- trigonal Bi$_4$As$_2$Se$_3$ (space group P-3m1, #164): DFT (r2SCAN) volumetric mass density 7.81 g/cm³, decomposition energy ΔE$_d$ (compound minus competing phases) 34 meV per atom, E$_{coh}$ 2.71 eV/atom
- hexagonal PaPt$_2$Al (space group P6$_3$/mmc, #194): DFT (r2SCAN) volumetric mass density 14.23 g/cm³, decomposition energy ΔE$_d$ (compound minus competing phases) -28 meV per atom, E$_{coh}$ 6.45 eV/atom, electronic density of states at the Fermi level N(E$_F$) 0.67 per eV per atom
- orthorhombic MnCo$_2$In$_8$ (space group Cmmm, #65): DFT (r2SCAN) volumetric mass density 7.52 g/cm³, E$_{coh}$ 2.90 eV/atom, electronic density of states at the Fermi level N(E$_F$) 0.41 per eV per atom
- monoclinic Ag2HgSnTe2Se2 (space group C2): r²SCAN+rVV10 volumetric mass density 6.47 g/cm³, decomposition energy ΔE$_d$ (compound minus competing phases) 41 meV per atom, E$_{coh}$ 2.82 eV/atom
- orthorhombic CaIrB (space group Cmce, #64): DFT (r2SCAN) volumetric mass density 7.49 g/cm³, decomposition energy ΔE$_d$ (compound minus competing phases) 16 meV per atom, E$_{coh}$ 5.77 eV/atom, electronic density of states at the Fermi level N(E$_F$) 0.29 per eV per atom
- Mg3PON3 (space group Pmn21): r²SCAN+rVV10 volumetric mass density 3.04 g/cm³, decomposition energy ΔE$_d$ (compound minus competing phases) 81 meV per atom, E$_{coh}$ 4.84 eV/atom
- tetragonal K$_2$Pt$_4$As$_2$P (space group I-4m2, #119): DFT (r2SCAN) volumetric mass density 9.79 g/cm³, decomposition energy ΔE$_d$ (compound minus competing phases) 145 meV per atom, E$_{coh}$ 4.21 eV/atom, electronic density of states at the Fermi level N(E$_F$) 0.23 per eV per atom
- rhombohedral Sc$_2$Ti$_2$N$_3$ (space group R-3m, #166): DFT (r2SCAN) volumetric mass density 4.57 g/cm³, decomposition energy ΔE$_d$ (compound minus competing phases) 46 meV per atom, E$_{coh}$ 6.37 eV/atom, electronic density of states at the Fermi level N(E$_F$) 0.38 per eV per atom